Q: What does DFT (PBEsol) give for SrAl2Te4 (strontium aluminum telluride) (P4/nbm)?
A: The bulk modulus B0 is 28 GPa.

Task: estimate the rVV10 result for CaClI (C2/m) (uniaxial [001] strain of +1.5%) (remark: without LO-TO splitting).
Answer: highest optical phonon frequency at Γ 234 1/cm

Q: What does PET-OMat-S (machine-learned potential) give for La2ZnPdO6 (R-3)?
A: The V/N is 12.7 Å³ per atom.

Task: estimate the r2SCAN meta-GGA result for Al2C (aluminum carbide) (P-3m1).
Answer: V/N 14.8 Å³ per atom

Task: estimate the DFT (PBEsol) result for Mo2CoP (molybdenum cobalt phosphide) (Amm2).
Answer: ΔEf -0.35 eV per atom

Q: What does PET-OMAD-S (machine-learned potential) give for TaPd6Sb (tantalum palladium antimonide) (P4/mmm)?
A: The V/N is 15.5 Å³ per atom.

Task: estimate the r2SCAN meta-GGA result for 2H-aluminum monophosphide (biaxial ε∥ = +1%, (0001) plane).
Answer: lattice strain Δd/d0 of the (0001) planes -0.457 %

Task: estimate the MACE-MPA-0 (machine-learned potential) result for Ba2CaSiO5 (P-42m) (remark: doubtful: the cell and its end members may not have kept one structure).
Answer: excess enthalpy over a mechanical mixture of P-43m Ba3SiO5 and P-43m Ca3SiO5 58.63 meV per atom

Task: estimate the OFR2 result for Y2RuZn intermetallic (P4/mmm).
Answer: ΔEf -0.37 eV per atom

Task: estimate the HSE06 hybrid DFT result for Ti2Ag3 intermetallic (C2/m).
Answer: net spin moment 0.74 μB/atom

Q: What does DD-r2SCANH give for Mg2ZnN2 (magnesium zinc nitride) (C2/m)?
A: The calculated Eg is 2.22 eV.

Q: What does r2SCAN meta-GGA give for InGa2AlSb4 (indium gallium aluminum antimonide) (I-4) (under uniaxial strain of +3% in the [110] direction, other dimensions fixed) (remark: without LO-TO splitting)?
A: The highest optical phonon frequency at Γ is 291 1/cm.

Task: estimate the WC result for YSc2InN4 (Cmmm).
Answer: me* 0.29 m_e

Q: What does HSE06+BSE give for SrMgZn2F8 (strontium magnesium zinc fluoride) (Cmmm)?
A: The lowest direct exciton binding energy is 2.167 eV and the n at 589 nm including e–h interaction is 1.480.

Task: estimate the HSEsol result for Cs2K2ZnP2 (R-3m) (+1.5% biaxial strain in the (11-20) plane).
Answer: calculated minimum direct band gap 1.723 eV

Q: What does HSE06 hybrid DFT give for TeSe3O (P1) ((010) plane strained biaxially by +2%, remaining dimensions unchanged)?
A: The calculated minimum direct band gap is 2.332 eV.

Task: estimate the DFT (PBEsol) result for K2NbRuO6 (potassium niobium ruthenium oxide) (Fm-3m).
Answer: near-Fermi-level density of states (DOS, window half-width ≈ 0.2 eV) 0.517 states/eV per atom, Voigt–Reuss–Hill shear modulus 117.7 GPa, aggregate Young's modulus Y (VRH) 293.4 GPa, single-crystal elastic constant C11 415.6 GPa, single-crystal elastic constant C12 80.83 GPa and single-crystal elastic constant C44 92.74 GPa

Q: What does r2SCAN+D3(BJ) give for MgCaZn3O5 (Imm2) (remark: doubtful: it includes the strain energy of another functional's geometry)?
A: The ΔEf is -2.13 eV per atom.

Task: estimate the r2SCAN meta-GGA result for CoNiGe4 (cobalt nickel germanide) (R-3m) (5 GPa).
Answer: cell parameter a 3.932 Å, c 19.29 Å, theoretical density 7.870 g/cc, average nearest-neighbor distance ⟨dNN⟩ 2.393 Å, minimum first-shell coordination distance d_min of Co 2.381 Å and distance from Co to its farthest first-shell neighbor 2.399 Å

Task: estimate the MS-PBEl result for PdPtTe2 (palladium platinum telluride) (Pmmm).
Answer: calculated Eg 0.00 eV

Task: estimate the PET-MAD-S 1.6 (machine-learned potential) result for Sr2HgAs2 (strontium mercury arsenide) (Cmc2_1).
Answer: bulk modulus B0 40 GPa

Task: estimate the sX-LDA result for Sn3Ge8Pb (P3m1).
Answer: calculated Eg 0.00 eV

Task: estimate the GAM result for CdHgSTe (Pmm2) (biaxial ε∥ = +1.6%, (001) plane) (remark: without LO-TO splitting).
Answer: highest optical phonon frequency at Γ 218 1/cm

Q: What does r2SCAN meta-GGA give for YCuMg5 intermetallic (P4/mmm)?
A: The softest optical mode frequency at q = 0 (negative if unstable) is 105.2 1/cm.